DFT results

| crystal | case | theory | remark | ¹⁷O quadrupole coupling C_Q (eQV_zz/h) [MHz] |
|---|---|---|---|---|
| non-crystalline InGaZnO4 | O atom (bonded to 2 Ga and 1 Zn; 3.86 Å from the defect) at an O vacancy (charge +2; the missing O was bonded to 2 In and 1 Zn; nearest metals In at 2.2 Å, Ga at 2.4 Å, Zn at 2.7 Å, Ga at 3.0 Å and In at 3.0 Å) | LAK on r2SCAN geometries | such values missed their lab check; a learned potential made the glass | -3.56 |